With transition-state theory on r²SCAN+rVV10, we obtain for the reaction HfCl4 → HfCl3* + Cl* at a full inhibitor layer of FC6H4NH2 (bound by FC6H4NH2 + OH* → C6H5NF* + H2O; 3.3 per nm²), less one molecule per cell, on a-HfO2 (6.7 OH/nm²) (lateral cell area 1.19 nm², under 10 Pa of gas) (remark: not checked against measurements; one patch of a glass that a learned potential made; with estimated vibrations) a log10 of the pre-exponential factor for the reaction from the adsorbed state in s⁻¹ at 250 °C of 12.7 and a log10 k_fwd (k_fwd in s⁻¹, adsorbed reactant) at 250 °C of -0.2. Calculations on trihydrido(trimethylamine)aluminium adsorbed on a full inhibitor layer of butanethiol (bound by BuSH → C4H9S* + ½ H2; 5.6 per nm²), less one molecule per cell, on pristine TiN(100) (lateral cell area 1.78 nm², under 10 Pa of gas) with transition-state theory on r²SCAN+rVV10 (remark: not checked against measurements; its electronic state is in doubt; the adsorbed precursor has a lower state, perhaps behind a barrier; the reference layer relaxed to a lower form; with estimated vibrations) yield a log10 θ_eq of the intact molecule at 250 °C, neglecting reactions of -9.7. With optB88-vdW//r²SCAN+rVV10, we obtain for the reaction Ru(dmpd)2 → C14H21Ru* + H* (by C-H scission; Ru(dmpd)2 = bis(2,4-dimethylpentadienyl)ruthenium) at a full inhibitor layer of aniline (bound by aniline → C6H6N* + ½ H2; 5.4 per nm²) on pristine Cu(111) (surface cell area 1.48 nm²) (remark: not checked against measurements; a surface atom is drawn up, over an unknown barrier; from a constrained structure, not a true saddle) an E_TS relative to the separated reactants of 2.78 eV, a reaction barrier from the adsorbed state of 3.45 eV and a ΔE_TS = E_TS(with inhibitor) − E_TS(without inhibitor), best site on each surface of 2.41 eV. Calculations on the reaction Hf(MeCp)2Me(OMe) → Hf(MeCp)2(OMe)* + Me* (opening one of the surface's Si-O bonds; Hf(MeCp)2Me(OMe) = methoxo(methyl)bis(methylcyclopentadienyl)hafnium) on dried a-SiO2 with strained, exposed Si sites and 1.4 free OH/nm² (lateral cell area 1.45 nm², under 10 Pa of gas) with transition-state theory on optB88-vdW//r²SCAN+rVV10 (remark: r2SCAN+rVV10 missed its lab check on sticking probabilities; a higher saddle may lie on the way; one patch of a glass that a learned potential made; the slab has a lower form) yield an Arrhenius activation energy E_a with the adsorbed state as initial state, T = 250 °C of 0.93 eV, a log10 k_fwd (k_fwd in s⁻¹, adsorbed reactant) at 250 °C of 4.0, a log10 of the back-reaction rate constant in s⁻¹ at 250 °C of -11.2 and a log10 of the reaction probability per impingement at T = 250 °C of 0.0. With RPBE//r²SCAN+rVV10, we obtain for an inhibitor layer of butanethiol (bound by BuSH → C4H9S* + ½ H2) on W(110)-(2×1)-O (0.5 ML, threefold hollow sites) (surface cell area 1.70 nm²) (remark: r2SCAN+rVV10 missed its lab check on layers' densities and losses) a differential reaction energy per molecule between coverages of 0 and 0.6 nm⁻² of -0.77 eV. With transition-state theory on rev-vdW-DF2//r²SCAN+rVV10, we obtain for the reaction Ru(dmbd)(CO)3 → RuC9H10O3* (in which the surface's Si-N bond parts; Ru(dmbd)(CO)3 = tricarbonyl(2,3-dimethylbutadiene)ruthenium) on amorphous Si3N4 with 4.3 F and 4.3 NH per nm² (1.16 nm² cell, gas at 10 Pa) (remark: this method missed its lab check on sticking probabilities; its edge-sharing tetrahedra may be unusually reactive; one patch of a glass that a learned potential made; the product can fall back, so it assumes a further step that takes 1 s; the slab has a lower form; with estimated vibrations) a base-10 logarithm of the per-site net rate in s⁻¹ at 150 °C, assuming no competing reactions of -18.4, a base-10 logarithm of the per-site net rate in s⁻¹ at 250 °C, assuming no competing reactions of -15.4, a base-10 logarithm of the per-site net rate in s⁻¹ at 350 °C, assuming no competing reactions of -13.7 and a base-10 logarithm of the per-site net rate in s⁻¹ at 450 °C, assuming no competing reactions of -13.8. With transition-state theory on ωB97M-V//r²SCAN+rVV10, we obtain for the reaction O-H* + WOCl4 → O-WOCl3* + HCl at a full inhibitor layer of (dimethylamino)trimethylsilane (bound by SiMe3(NMe2) + H* → SiC3H9* + C2H7N; 2.7 per nm²), less one molecule per cell, on a-Al2O3 (7.2 OH/nm²) (lateral cell area 1.11 nm², under 10 Pa of gas) (remark: not checked against measurements; one patch of a glass that a learned potential made; the slab has a lower form; with estimated vibrations) an Arrhenius activation energy E_a with the adsorbed state as initial state, T = 400 °C of 0.62 eV, a log10 k_fwd (k_fwd in s⁻¹, adsorbed reactant) at 400 °C of 8.6, a log10 of the back-reaction rate constant in s⁻¹ at 400 °C of 6.4, a log10 k_des (k_des in s⁻¹) for the gaseous product at 400 °C of 13.1 and a log10 of the reaction probability per impingement at T = 400 °C of 0.0. Calculations on the reaction Hf(NEtMe)4 → C12H31HfN4* + H* (by C-H scission; Hf(NEtMe)4 = tetrakis(ethylmethylamido)hafnium) on OH-terminated disordered RuO2 layer on Ru(0001) at 3.8 OH/nm², modelling native ruthenium oxide (surface cell area 1.57 nm²) with r²SCAN+rVV10 (remark: this method missed its lab check on barriers; a lower, reacted state exists; a structure isn't fully relaxed; includes a change of the surface's moments; includes a rearrangement of the surface; one patch of a glass that a learned potential made) yield a reaction barrier from the adsorbed state of 0.16 eV. Calculations on the reaction Al(iBu)3 → C12H26Al* + H* (by C-H scission; Al(iBu)3 = triisobutylaluminium) at a full inhibitor layer of butanethiol (bound by BuSH → C4H9S* + ½ H2; 5.7 per nm²) on pristine Ru(0001) (surface cell area 1.57 nm²) with optB88-vdW//r²SCAN+rVV10 (remark: not checked against measurements; from a constrained structure, not a true saddle; the inhibitors move aside, over an unknown barrier) yield an E_TS relative to the separated reactants of 3.03 eV, a reaction barrier from the adsorbed state of 4.02 eV and a ΔE_TS = E_TS(with inhibitor) − E_TS(without inhibitor), best site on each surface of 5.10 eV. With optB88-vdW//r²SCAN+rVV10, we obtain for the reaction Ru(cymene)(chd·H)* + H2 → Ru(chd·H)(H2)* + cymene (with the co-reactant's H-H bond parted) on amorphous TiO2 with 4.1 OH per nm², carrying the product of O-H* + Ru(cymene)(chd) → O-Ru(cymene)(chd·H)* (1.46 nm² cell) (remark: not checked against measurements; a lower path may exist; an approximate top, which may be no true saddle; one patch of a glass that a learned potential made) a reaction barrier from the adsorbed state of 1.60 eV and an E_TS relative to the separated reactants of 1.49 eV. Calculations on the reaction O-[C3H9Si]* + MoO2Cl2 → O-MoO2Cl* + [C3H9Si]Cl at a full inhibitor layer of (dimethylamino)trimethylsilane (bound by SiMe3(NMe2) + H* → SiC3H9* + C2H7N; 3.0 per nm²) on hydroxylated m-ZrO2(-111) with 4.5 × 10¹⁴ bridging OH/cm² (lateral cell area 1.33 nm², under 10 Pa of gas) with transition-state theory on ωB97M-V//r²SCAN+rVV10 (remark: not checked against measurements; from a constrained structure, not a true saddle; the top may be a constrained point on the way into the layer; with estimated vibrations) yield a log10 k_fwd (k_fwd in s⁻¹, adsorbed reactant) at 400 °C of 4.2. With transition-state theory on r²SCAN+rVV10, we obtain for the reaction O-H* + RuCp2 → O-Ru(C5H5)* + CpH (RuCp2 = bis(cyclopentadienyl)ruthenium) on rutile SnO2(110) bearing 4.7 on-top (terminal) OH and 4.7 bridging OH per square nanometre (lateral cell area 1.29 nm², under 10 Pa of gas) (remark: not checked against measurements; other bonds change too; sensitive to the slab's thickness) an Arrhenius-form activation energy for release of the gaseous product from the surface at 250 °C of 1.21 eV, a lg(A/s⁻¹), desorption of the gaseous product, T = 250 °C of 18.1 and a log10 k_des (k_des in s⁻¹) for the gaseous product at 250 °C of 6.4. With rev-vdW-DF2//r²SCAN+rVV10, we obtain for dicarbonyl(methylcyclopentadienyl)(nitrosyl)molybdenum adsorbed on a-MoO3 with 4.1 OH/nm² (Mo native oxide model) (surface cell area 1.46 nm²) (remark: not checked against measurements; one patch of a glass that a learned potential made) a ΔE_ads for the molecularly adsorbed state (negative = stable) of -0.94 eV. With optB88-vdW//r²SCAN+rVV10, we obtain for the reaction Ru(dmbd)(CO)3 → Ru(dmbd)(CO)2* + CO (Ru(dmbd)(CO)3 = tricarbonyl(2,3-dimethylbutadiene)ruthenium) on H-terminated 4H-SiC(0001) (one H per surface Si atom) (surface cell area 0.98 nm²) (remark: not checked against measurements; on the hexagonally stacked one of this polytype's two terraces) a ΔE_rxn (separated reactants → adsorbed products) of 0.80 eV, a reaction energy from the separated reactants to the separated products of 0.99 eV and a ΔE_des (gaseous product) of 0.19 eV. With rev-vdW-DF2//r²SCAN+rVV10, we obtain for the reaction MoO2Cl2 → MoO2Cl* + Cl* at a full inhibitor layer of butanethiol (bound by BuSH + OH* → C4H9S* + H2O; 5.8 per nm²), less one molecule per cell, on hydroxylated hexagonal La2O3(0001), with 10.0 OH per nm² (1.20 nm² cell) (remark: not checked against measurements; the slab has a lower form; the surface has many forms, and lower ones may exist; the top may be a constrained point on the way into the layer; the top of the way in, as none of the reaction's own was located) an E_TS relative to the separated reactants of -0.22 eV and a ΔE_TS = E_TS(with inhibitor) − E_TS(without inhibitor), best site on each surface of 2.44 eV. With transition-state theory on r²SCAN+rVV10, we obtain for HfCl4 adsorbed on a full inhibitor layer of trimethoxy(propyl)silane (bound by Si(nPr)(OMe)3 → SiC6H15O3* + ½ H2; 1.4 per nm²), less one molecule per cell, on pristine Co(0001) (surface cell area 1.47 nm²) (remark: not checked against measurements; the inhibitors move aside, over an unknown barrier; with estimated vibrations) an Arrhenius activation energy E_a,des for desorption of the intact molecule, T = 250 °C of 2.29 eV, a log10(A_des / s⁻¹) for molecular desorption at 250 °C of 17.5, a log10 of the molecular desorption rate constant in s⁻¹ at 150 °C of -9.8, a log10 of the molecular desorption rate constant in s⁻¹ at 250 °C of -4.6 and a log10 of the molecular desorption rate constant in s⁻¹ at 350 °C of -1.0. Calculations on the reaction Ge-H* + MoF6 → Ge-F* + MoHF5 on Si0.5Ge0.5(100)-(2×1), with one H on each dimer atom (1.22 nm² cell, gas at 10 Pa) with transition-state theory on rev-vdW-DF2//r²SCAN+rVV10 (remark: this method missed its lab check on sticking probabilities; a higher saddle may lie on the way; an electron probably moves on adsorption; one random arrangement of the alloy; the path was followed in a higher electronic state; with estimated vibrations) yield a base-10 logarithm of the per-site net rate in s⁻¹ at 150 °C, assuming no competing reactions of -6.0, a base-10 logarithm of the per-site net rate in s⁻¹ at 250 °C, assuming no competing reactions of -4.6, a base-10 logarithm of the per-site net rate in s⁻¹ at 350 °C, assuming no competing reactions of -3.7 and a base-10 logarithm of the per-site net rate in s⁻¹ at 450 °C, assuming no competing reactions of -3.1. Calculations on HfCl4 adsorbed on a full inhibitor layer of butanethiol (bound by BuSH → C4H9S* + ½ H2; 5.0 per nm²), less one molecule per cell, on Mo(110)-(2×1)-O (0.5 ML, threefold hollow sites) (surface cell area 1.82 nm²) with r²SCAN+rVV10 (remark: the reference layer relaxed to a lower form) yield a shortest distance from the molecule's Hf to an inhibitor's H of 2.54 Å, a height of the precursor's Hf relative to the undisturbed layer's topmost non-H atom of 1.2 Å and a Bader net charge of the adsorbate of -0.01 e. Calculations on the reaction butanal → C4H7O* + H* (by C-H scission, on the surface's metal atoms) on clean distorted cubic-phase TaN(100) (lateral cell area 1.54 nm², under 10 Pa of gas) with transition-state theory on r²SCAN+rVV10 (remark: this method missed its lab check on sticking probabilities; a lower path may exist; a structure isn't fully relaxed; the ideal slab's distortion is peculiar to this cell; with estimated vibrations) yield a log10 of the back-reaction rate constant in s⁻¹ at 250 °C of 7.3 and a log10 of the reaction probability per impingement at T = 250 °C of 0.0. With transition-state theory on rev-vdW-DF2//r²SCAN+rVV10, we obtain for the reaction MoO2Cl2 → MoO2Cl* + Cl* at a full inhibitor layer of butylphosphonic acid (bound by BuPO3H2 → PC4H10O3* + H*; 2.8 per nm²) on OH-terminated wz-CoO(0001), 5.7 bridge-bonded OH per nm², a model for cobalt's native oxide (lateral cell area 1.40 nm², under 10 Pa of gas) (remark: not checked against measurements; this method nearly closes the oxide's gap; with estimated vibrations) a log10 k_fwd (k_fwd in s⁻¹, adsorbed reactant) at 400 °C of 5.2.